Calculated properties

r2SCAN meta-GGA predicts that an In atom (bonded to 5 O; 2.54 Å from the defect) at an O vacancy (charge +2; the missing O was bonded to 2 In and 1 Ga; nearest metals Ga at 1.7 Å, In at 2.5 Å, In at 2.7 Å, Zn at 3.1 Å and In at 3.4 Å) in InGaZnO4 in a low-density amorphous state at 4.75 g/cm³ (remark: not checked against measurements; a learned potential made the glass; without the cell's charged background, about 0.2 eV higher per unit of positive charge; with the core hole its sign may differ) has an initial-state chemical shift of the In 1s binding energy from its mean in the defect-free film of 0.44 eV and an initial-state In 1s core-level shift (CLS) from the same atom's binding energy in the pristine structure of 0.40 eV. r²SCAN+rVV10 gives the band of the bend of OH bonded to Si (mixed with the Si-O stretch of OH bonded to Si; motion of the slab's own bonds; one mode per cell) at the reacting site before the step O-H* + SiMe3(OEt) → O-SiMe3* + EtOH on amorphous SiO2 with 4.1 OH per nm² (1.5 nm² cell) (remark: one small patch, and a learned potential made the glass; less sure, as it couples to atoms that were held) a relative weight of the specified vibration in the band of 60 %.